Calculated properties

Q: What does PET-MAD-S 1.6 (machine-learned potential) give for Cd₃Sn₂SeTe₄ [Imm2] (remark: without LO-TO splitting)?
A: The ω_max(Γ) is 133 cm⁻¹.

Q: What does r²SCAN+rVV10 give for SbOBr [P4/nmm] (under biaxial strain of +3% in the (001) plane)?
A: The atomic volume is 20 A^3/atom.